First-principles data

Q: What does HSE06-D3(BJ)//r2SCAN+rVV10 give for the reaction O-H* + acetone → O-(acetone·H)* on a-Al2O3 (7.2 OH/nm²) (in-plane cell area 1.11 nm²) (remark: not checked against measurements; includes a surface proton's move; one patch of a glass that a learned potential made; the slab has a lower form)?
A: The reaction energy from the separated reactants to the adsorbed products is 0.01 eV.

Q: What does r2SCAN+rVV10//rev-vdW-DF2 give for SiH3N(CH3)2* → N(CH3)2* + SiH3* on Ni-terminated δ-Ni2Si(100) (lattice parameters b < a < c) (remark: not checked against measurements)?
A: The reaction energy relative to isolated adsorbed species, without coadsorbate interactions is -0.41 eV.

Task: estimate the rev-vdW-DF2//r2SCAN+rVV10 result for the reaction MoO2Cl2 → MoO2Cl* + Cl* (dissociative adsorption) on adsorbate-free Nb(110) (in-plane supercell area 1.23 nm²) (remark: not checked against measurements; other bonds change too).
Answer: E(product) − E(separated reactants) -6.17 eV

Task: estimate the optB88-vdW//r2SCAN+rVV10 result for the reaction Hf(NEtMe)4 → C12H31HfN4* + H* (by C-H scission, on the surface's metal atoms; Hf(NEtMe)4 = tetrakis(ethylmethylamido)hafnium) on (2×2)-O/Ru(0001) with 1/4 ML of O at hcp sites (in-plane cell area 1.01 nm²) (remark: not checked against measurements).
Answer: reaction energy from the separated reactants to the adsorbed products, with the surface annealed -2.64 eV

Task: estimate the optB88-vdW//r2SCAN+rVV10 result for the reaction Hf(NMe2)4 → C8H23HfN4* + H* (by C-H scission; Hf(NMe2)4 = tetrakis(dimethylamido)hafnium) at a full inhibitor layer of aniline (bound by aniline → C6H6N* + ½ H2; 2.0 per nm²) on clean cobalt (0001) surface (in-plane cell area 1.47 nm²) (remark: not checked against measurements; the inhibitors move aside, over an unknown barrier).
Answer: reaction energy from the separated reactants to the adsorbed products -0.74 eV

Q: What does optB88-vdW//rev-vdW-DF2 give for the elementary step CCCCC* + * → CCCC* + C* on Rh(211) (remark: not checked against measurements)?
A: The reaction energy relative to isolated adsorbed species, without coadsorbate interactions is -0.82 eV.

Task: estimate the rev-vdW-DF2//r2SCAN+rVV10 result for the reaction MoCl5 → MoCl4* + Cl* (dissociative adsorption) on TiN(100) clean surface (in-plane supercell area 1.16 nm²) (remark: not checked against measurements).
Answer: E(product) − E(separated reactants) -5.97 eV

Task: estimate the r2SCAN+rVV10//rev-vdW-DF2 result for CH3CH2C* → CH3CHC* + H* on C49 TiSi2(021) (Si-terminated, a < c < b setting) (remark: not checked against measurements).
Answer: reaction energy relative to isolated adsorbed species, without coadsorbate interactions 0.30 eV

Task: estimate the rev-vdW-DF2 on r2SCAN+rVV10 geometries result for the reaction Si-H + H2O → Si-OH + H2 of one molecule with one Si-H bond in amorphous silicon nitride with 20 at.% incorporated H (SiN:H, simulated as Si44N62H26) (attack at Si bearing 1 H and 3 N, leaving H attached to 1 Si, one 1.47 Å bond chosen as representative) (remark: the same calculation in r2SCAN+rVV10 missed its lab check on reaction energies; the glass is a bond-switching model).
Answer: ΔE_rxn (vs. free molecule + empty glass, by-product removed to the gas phase, negative = favourable) -1.02 eV

Task: estimate the optB88-vdW//r2SCAN+rVV10 result for the reaction BuSH → SBu* + H* (by S-H scission; BuSH = butanethiol) on bare NiSi(010) slab cut from the Pnma cell with b as its shortest edge (in-plane cell area 1.13 nm²) (remark: not checked against measurements; the slab has a lower form).
Answer: reaction energy from the separated reactants to the adsorbed products -2.26 eV

Q: What does rev-vdW-DF2 give for Ta(NH2)I* → Ta(NH2)* + I* on the N-terminated ε-TaN(10-11) surface (remark: this method puts whole depositions too far uphill)?
A: The reaction energy relative to isolated adsorbed species, without coadsorbate interactions is 0.00 eV.

Q: What does optB88-vdW//r2SCAN+rVV10 give for the reaction O-H* + RuCpEt(CO)2 → O-RuEt(CO)2* + CpH (RuCpEt(CO)2 = dicarbonyl(cyclopentadienyl)(ethyl)ruthenium) at a full inhibitor layer of (dimethylamino)trimethylsilane (bound by SiMe3(NMe2) + H* → SiC3H9* + C2H7N; 2.8 per nm²) on amorphous SiO2 with 4.1 OH per nm² (1.45 nm² cell) (remark: not checked against measurements; one patch of a glass that a learned potential made; the separated products may be too high; the slab has a lower form)?
A: The E(separated products) − E(separated reactants) is 2.44 eV.

Task: estimate the optB88-vdW//rev-vdW-DF2 result for loss of one F atom from adsorbed SiF2I2 to the surface, forming SiFI2* and F*, on Si-terminated CoSi2(111) (remark: not checked against measurements).
Answer: reaction energy relative to isolated adsorbed species, without coadsorbate interactions -0.54 eV

Task: estimate the PBE0-D3(BJ) on r2SCAN+rVV10 geometries result for the reaction In-O + HF → In-F + H-O of one molecule with one In-O bond in a-In2O3 (attack on In bonded to 6 O, cleaving one typical 2.14 Å bond to O that links 3 In, at 100° and 118° to that bond) (remark: the same calculation in r2SCAN+rVV10 missed its lab check on reaction energies; a learned potential made the glass; other bonds change too; the search is unsure in glasses with a metal; the molecule falls apart with no barrier; the attacked bond doesn't fully break).
Answer: energy of the product minus that of the free molecule plus the empty glass 0.12 eV

Task: estimate the ωB97M-V//r2SCAN+rVV10 result for the reaction Hf(NMe2)4 → HfC8H24N4(H)* (in which the surface's O-H bond parts, with what it took from the surface in brackets; Hf(NMe2)4 = tetrakis(dimethylamido)hafnium) at a full inhibitor layer of chlorotrimethylsilane (bound by SiMe3Cl + H* → SiC3H9* + HCl; 2.5 per nm²) on a-HfO2 (6.7 OH/nm²) (in-plane cell area 1.19 nm²) (remark: not checked against measurements; a product has no bond to the surface, and might desorb; one patch of a glass that a learned potential made).
Answer: reaction energy from the separated reactants to the adsorbed products -0.92 eV

Task: estimate the rev-vdW-DF2 result for the reaction SiH* → H* + Si* on Si-terminated ZrSi2(021) (axes c < a < b) (remark: not checked against measurements).
Answer: reaction energy relative to isolated adsorbed species, without coadsorbate interactions -0.23 eV

Q: What does optB88-vdW//rev-vdW-DF2 give for Al(N(CH3)2)2* + TaI5* → Al(N(CH3)2)2I* + TaI4* on the Al-terminated Al3Ta(110) surface (remark: this method puts whole depositions too far uphill)?
A: The reaction energy relative to isolated adsorbed species, without coadsorbate interactions is -1.83 eV.

Q: What does RPBE//rev-vdW-DF2 give for the reaction CH2CH* → C2H2* + H* on Al-terminated Al3Ti(110) (remark: not checked against measurements)?
A: The reaction energy relative to isolated adsorbed species, without coadsorbate interactions is 0.14 eV.

Q: What does r2SCAN+rVV10//rev-vdW-DF2 give for CH3C(ads) → CH2C(ads) + H(ads) on Si-terminated RhSi(011) (MnP type, axes b < a < c) (remark: not checked against measurements)?
A: The reaction energy relative to isolated adsorbed species, without coadsorbate interactions is -0.19 eV.

Task: estimate the RPBE//rev-vdW-DF2 result for surface decomposition of CH3I* to CH3* + I* on the Al termination of θ-CuAl2(001) (remark: not checked against measurements).
Answer: reaction energy relative to isolated adsorbed species, without coadsorbate interactions -1.57 eV

Q: What does optB88-vdW//rev-vdW-DF2 give for the surface reaction BF_ads + H_ads → HF_ads + B_ads on Mo(321) (remark: not checked against measurements)?
A: The reaction energy relative to isolated adsorbed species, without coadsorbate interactions is 1.72 eV.

Task: estimate the rev-vdW-DF2 result for the reaction OCHNCHO* → OCHNCO* + H* on Cu(111) (remark: not checked against measurements).
Answer: reaction energy relative to isolated adsorbed species, without coadsorbate interactions 0.93 eV

Task: estimate the rev-vdW-DF2 result for the reaction SiF2N(CH3)2* → N(CH3)2* + SiF2* on Si-terminated IrSi(011) (axes b < a < c) (remark: not checked against measurements).
Answer: reaction energy relative to isolated adsorbed species, without coadsorbate interactions 0.38 eV

Q: What does RPBE//rev-vdW-DF2 give for the reaction Ir(CH2CHCH2)2* → Ir(CH2CHCH2)* + CH2CHCH2* on Al/Ir-terminated IrAl(110) (remark: this method puts whole depositions too far uphill; a bond is so stretched that an adsorbate may be little more than its pieces)?
A: The reaction energy relative to isolated adsorbed species, without coadsorbate interactions is -0.54 eV.